DFT results

compound, symmetry, system, functional, remark, result
BiSbS₃, No. 31, -, r2SCAN+D4, -, V/N 25.2 Å^3/atom
InAlB2N4, Pm, -, MS1, -, average electron effective mass 0.36 m_e
Fe₅Ga, No. 65, ε_biax = -1.6% in the (001) plane, DFT (r2SCAN), -, net magnetization 2.18 μB/atom
Cs₂NaRhF₆, No. 225, ε_biax = +4.5% in the (001) plane, DFT (r2SCAN), without LO-TO splitting, ω_max(Γ) 513 cm^-1